Simulation summary

GGA-PBEsol run on W3Mo5 (C2, monoclinic) (remark: without LO-TO splitting) finished: ω_max(Γ) = 270 cm⁻¹
r²SCAN run on Ti2Cu (P2_1/m, monoclinic) (remark: without LO-TO splitting) finished: ω_max(Γ) = 277 cm⁻¹
GGA-PBEsol run on In4PSb3 (R3m, rhombohedral), -1.5% (0001) biaxial strain (remark: without LO-TO splitting) finished: ω_max(Γ) = 296 cm⁻¹
r²SCAN run on CsTl2NbSe4 (I-42m, tetragonal), lattice parameters set to RbTl2NbSe4 values (remark: without LO-TO splitting) finished: ω_max(Γ) = 315 cm⁻¹
HSE06 run on NiSnF6 (R-3), -2% uniaxial strain along [0001] (remark: without LO-TO splitting) finished: ω_max(Γ) = 640 cm⁻¹
GGA-PBEsol run on Al6ZrSn (Amm2, orthorhombic) (remark: without LO-TO splitting) finished: ω_max(Γ) = 308 cm⁻¹
r²SCAN run on ZrCoZn (Cmcm, orthorhombic), +0.8% [001] uniaxial strain (remark: without LO-TO splitting) finished: ω_max(Γ) = 252 cm⁻¹
r²SCAN run on YPdAs (F-43m, cubic) (remark: without LO-TO splitting) finished: ω_max(Γ) = 186 cm⁻¹